Calculated properties

[HISS] water molecule added to amorphous indium–gallium oxide (In:Ga = 2:1), either intact or as two hydroxyl groups, averaged over sites adjacent to cavities, Fermi level at the CBM, with respect to gaseous H₂O (remark: a learned potential made the glass; not checked against measurements, and a related check on crystals missed; without dispersion): ΔHf, charge 0, as a pair of hydroxyls = -1.02 eV, formation energy of the undissociated molecule at charge 0 = -0.35 eV
[optB88-vdW//rev-vdW-DF2] Mo(CH₂CHCH₂)₄(ads) → Mo(CH₂CHCH₂)₃(CH₂CHCH)(ads) + H(ads) on Mo(110) at a H precoverage of 11.4 nm⁻², supercell area of 1.75 nm² (remark: the same calculation in rev-vdW-DF2 missed its lab check on clean surfaces' barriers; it binds differently on the clean surface): transition-state destabilization relative to the clean surface, both energies referenced to the gas (positive = less stable) = 0.59 eV
[harmonic transition-state theory on r2SCAN+rVV10//rev-vdW-DF2] the reaction Ru(acac)3* → Ru(acac)2* + acac* on Ru(10-15) precovered with 5.9 Al per nm², 1.69 nm² cell, acac: acetylacetonate (remark: the same calculation in rev-vdW-DF2 missed its lab check on clean surfaces' barriers; a lower path, on which other bonds change too, may exist; may be too fast, as any rise to the separated fragments isn't counted): decadic logarithm of the forward rate coefficient in s⁻¹ at 200 °C = -4.2, decadic logarithm of the forward rate coefficient in s⁻¹ at 300 °C = -1.0, decadic logarithm of the forward rate coefficient in s⁻¹ at 400 °C = 1.2, base-10 logarithm of the reactive sticking coefficient at 300 °C = 0.0
[r²SCAN] P at the Σ13 (431)[-111] symmetric tilt grain boundary in fcc Cu, one solute atom per 0.98 nm² (remark: not checked against measurements): segregation energy to the free surface, referenced to a substitutional solute in bulk Cu, most favourable site on either fracture surface (negative favours segregation) = -1.58 eV